Crystal  Space group  System  Theory  Remark  Result
GaAl5N6  #156  -  PBEsol  -  lattice constant a 3.124 Å; lattice constant c 15.06 Å
Hf2TiS6  #12  -  PBE+D3(BJ)  -  lattice constant a 12.92 Å; lattice constant b 3.531 Å; lattice constant c 8.346 Å; density 5.391 g/cm³; mean distance to the nearest neighbour 2.472 Å; β of the conventional cell 104.8 °
Cd3Hg2Te5  R3m  -  PBE+D4  -  energy of formation -0.24 eV per atom
TaMo3S8  -  two-dimensional crystal  PBEsol  doubtful: the cell and its end members may not have kept one structure  energy of mixing from MoS2 and TaS2 as such sheets 15.27 meV/atom
TaTiCN  P4/mmm  Hf substituting for Ti, 1 in 8  r2SCAN  doubtful: it includes the strain energy of another functional's geometry  substitution energy 0.07 eV
AgCuAl2  #44  -  PBE  -  calculated band gap 0.00 eV
LiPtF6  #148  neutral Li_i defect, 32-atom supercell  PBE  -  density of states within about 0.4 eV of the Fermi level 0.479 states/eV per atom
NiGe  -  (100)-cut slab, thickness ≈ 8 Å  PBE  -  density of states within about 0.2 eV of the Fermi level 0.559 states/eV per atom